Computed values

| Formula | System | Method | Remark | Minimum O–H bond length [Å] | Largest bonded O–H distance [Å] | H···A hydrogen-bond length (accepted from O) [Å] | Minimum d(H···A) for hydrogen bonds donated to O [Å] |
|---|---|---|---|---|---|---|---|
| AlN(0001) with its top Al layer fully capped by OH and H2O in a 3:1 ratio | surface O atom (bonded to 2 H; accepting an H bond from O, donating 2 H bonds to O; 1.5 Å above the adsorbate-free surface's top heavy atom) beside reacted acetic acid (split into C2H3O2 (on Al) and H (on O)), at a coverage of 1.00/nm² | r2SCAN+rVV10 | the slab has an unscreened polarization field; the surface is metastable, as it has a lower form; other products may be lower | 1.00 | 1.01 | 1.27 | 1.62 |